| Formula | Case | Method | Remark | Band position (harmonic approximation) [cm^-1] |
|---|---|---|---|---|
| amorphous SiO2 with 4.1 OH per nm² | band of the Si-O stretch of OH bonded to Hf and Si (one mode per cell) at the reacting site before the step O-H* + (O)2HfCl2* → (O)3HfCl* + HCl (earlier: HfCl4 binds at O-H and loses Cl as HCl, then the grafted group loses Cl as HCl to another O-H), 1.5 nm² cell | rev-vdW-DF2 | such values missed their lab check in r2SCAN+rVV10; one small patch, and a learned potential made the glass | 780 |